Simulation summary

According to AM05, the W-Mo-Co compound W2MoCo3 [Pmm2] (remark: doubtful: it includes the strain energy of another functional's geometry) has a formation energy from the elements of 0.12 eV/atom.
At the r2SCAN+rVV10 level, a vanadium atom occupying a Cr lattice site in HfCrCN [Cm] (1 out of 8) (remark: doubtful: the moment doesn't fit the electron count, so bands are partly filled on this k-mesh) shows a total spin magnetic moment of the cell of 1.188 μ_B and a highest spin magnetic moment among all atomic sites of 2.387 μ_B.